Calculated properties

| crystal | space group | functional | remark | magnetization M [μB/atom] |
|---|---|---|---|---|
| bismuth aluminum oxide (Bi5Al2O12) | C2/m, no. 12 | r2SCAN meta-GGA | the magnetic order is undecided | 0.05 |
| ilmenite-type manganese metastannate | - | r2SCAN+U | - | 0.00 |
| tin ditelluride (SnTe2) | P-3m1, no. 164 | rev-vdW-DF2 | - | 0.00 |
| half-Heusler LiMgSb | - | r2SCAN+rVV10 | - | 0.00 |